r2SCAN+rVV10 run on PtTe(0001) on an YOF(0001) substrate (remark: this method failed a lab check: work of separation) finished: work of separation = 0.41 J/m²
r2SCAN+rVV10 run on YOF(0001) on an Y₂GeO₅(201̄) substrate finished: work of separation = 1.07 J/m², shortest distance across = 2.21 Å, interface dipole = -0.43 eV
r2SCAN+rVV10 with HSE06 band edges run on Ba₂ZnO₃(001)/GaAs(100) heterojunction finished: valence offset (film less substrate) = -2.55 eV, conduction offset (film less substrate) = 0.61 eV
r2SCAN+rVV10 run on Fm-3m TiN(100) on C2/m As2Te3(001) finished: shortest distance across = 2.64 Å, interface dipole = -1.80 eV
r2SCAN+rVV10 run on hexagonal YSi₂(101̄0) on a Na₃As(101̄1) substrate finished: shortest distance across = 2.36 Å, interface dipole = 2.53 eV
r2SCAN run on Ru₃Cr on a-ZrO₂ (remark: a learned potential made the glass; this method failed a lab check: effective work function on HfO₂) finished: effective work function = 4.330 eV
r2SCAN+rVV10 run on Tl(0001)/calcium hexaboride-structured YB₆(111) stack finished: work of separation = 0.80 J/m², work of adhesion (at most twice the metal's surface energy) = 0.80 J/m², contact angle = 45 degrees, spacing = 2.50 Å
r2SCAN+rVV10 with HSE06 band edges run on Fm-3m Th(100) on I41/a SrMoO4(001) (remark: this method failed a lab check: a barrier's change between two metals on one substrate) finished: electron barrier = 0.52 eV, hole barrier = 4.67 eV
a dielectric-dependent hybrid + SOC run on KₓAg₁₋ₓTaO₃ (x = 0.5)/Sr₀.₅Pb₀.₅Sn₀.₂₅Ge₀.₇₅O₃ heterojunction on Sr₀.₅Pb₀.₅Sn₀.₂₅Ge₀.₇₅O₃(001) (remark: this method failed a lab check: barrier for electrons) finished: electron barrier from the first layer into the second = -1.070 eV
r2SCAN+rVV10 run on Cu(001) on Zr-ended Zr2SnC(0001) (211 MAX structure) finished: work of separation = 3.68 J/m², work of adhesion (at most twice the metal's surface energy) = 3.68 J/m², contact angle = 35 degrees, spacing = 2.32 Å
r2SCAN+rVV10 run on FeCo(110) on a Bi₁₂GeO₂₀(110) substrate finished: shortest distance across = 1.91 Å, interface dipole = 1.01 eV
r2SCAN+rVV10 run on YCrO₃(001) on a Ga₂AsP(100) [zincblende (110)] substrate finished: work of separation = 1.55 J/m², shortest distance across = 1.97 Å, interface dipole = -1.25 eV